DFT results

1. adsorbate-free Mo(110), surface Mo atom (bonded to 10 Mo, and to C and S of the adsorbate; 0.2 Å above the adsorbate-free surface's top heavy atom) beside reacted thiophene (rearranged), coverage 0.89 per nm²: PBEsol ΔSCF on r2SCAN+rVV10 geometries (remark: its lab check passed, but had no case like this; other products may be lower) Mo 3d5/2 XPS peak position on a Fermi-referenced binding-energy scale calibrated with one measured line 227.77 eV, Mo 3d5/2 binding energy shift relative to the substrate peak -0.13 eV